Calculated properties

At the HSE06 level, a neutral Al monovacancy (V(Al)) (next to 12 Al, 1 Ca and 1 Rh) in triclinic CaRhAl₁₁ [P-1, #2] (vs. pure elements, 26 atoms/cell) (remark: doubtful: it includes the strain energy of another functional's geometry) shows a ΔE_f of 0.83 eV.